Calculations on Ge$_{2}$As$_{2}$S$_{7}$ (Pna2$_{1}$) with DFT-r2SCAN yield a bulk elastic modulus of 6 GPa.
With DFT-r2SCAN, we obtain for the magnesium titanium nitride Mg$_{3}$Ti$_{4}$N$_{7}$ (R3) a bulk elastic modulus of 229 GPa.
Calculations on the indium tantalum sulfide InTaS$_{3}$ (Pnma) with r2SCAN+rVV10 yield a bulk elastic modulus of 28 GPa.
With DFT-r2SCAN, we obtain for Ti$_{3}$Po$_{2}$O$_{10}$ (Pbcn) a bulk elastic modulus of 152 GPa.
With r2SCAN+rVV10, we obtain for As$_{2}$Te$_{2}$Se (R$\bar{3}$m) a bulk elastic modulus of 36 GPa.
Calculations on AlScTeO$_{6}$ (P4$_{2}$nm) with DFT-r2SCAN yield a bulk elastic modulus of 206 GPa.
Calculations on the titanium ruthenium telluride TiRuTe (F$\bar{4}$3m) with DFT-r2SCAN yield a bulk elastic modulus of 158 GPa.
Calculations on BaPb3O (P4/nmm) with DFT-r2SCAN yield a bulk elastic modulus of 45 GPa.
With DFT-r2SCAN, we obtain for Ba6IrAu (Fdd2) a bulk elastic modulus of 11 GPa.
Calculations on ordered Mg$_{0.2}$Zn$_{0.8}$S (Imm2) with r2SCAN+rVV10 yield a bulk elastic modulus of 77 GPa.
Calculations on rock salt SnAs with r2SCAN+rVV10 yield a bulk elastic modulus of 76 GPa.
With r2SCAN+rVV10, we obtain for SnZnSbP (Cc) a bulk elastic modulus of 61 GPa.